Computed values

1. In3Ag8 (C2/m, no. 12): r²SCAN volume 18.5 Å³/atom
2. Sc2SiSe (R-3m, no. 166): PET-OMat-S (machine-learned potential) volume 20.7 Å³/atom